Simulation summary

Crystal & Symmetry & Functional & Result \\
\hline
cubic Nb$_{2}$Cu$_{3}$K$_{3}$O$_{2}$Te$_{6}$ & #199 & DFT (r2SCAN) & net magnetization 0.0 μB/atom \\
tetragonal Ti-Ta-Au compound TiTa$_{2}$Au & #129 & DFT (r2SCAN) & V/N 17 Å³ per atom \\
monoclinic ZnAg$_{2}$SiSe$_{4}$(010) surface & #7 & r2SCAN+rVV10 & ionization energy 5.9 eV \\
tetragonal ScRh$_{2}$Si$_{2}$ (scandium rhodium silicide) & #139 & DFT (r2SCAN) & net magnetization 0.0 μB/atom \\